Calculated properties

compound  space group  case  method  calculated smallest direct gap [eV]
rhombohedral InGaAl2O6  R3  uniaxially strained by -1% along [0001]  r2SCAN+D3(BJ)  4.269